Calculated properties

We ran r2SCAN+rVV10 on Mo2 supported on Si(100)-2×1 saturated with NH₂ and H (one of each per dimer, all NH₂ on the same side of the row) (lowest energy found, reactions with the surface allowed) (remark: this method missed its lab check; may include a change of the surface itself; an atom lies within the surface; it reacts with the surface, and a lower structure may well be missing) and found that its formation energy per atom with respect to bulk metal is 2.30 eV and its average binding energy per atom of the supported cluster, free-atom reference (positive = bound) is 3.69 eV.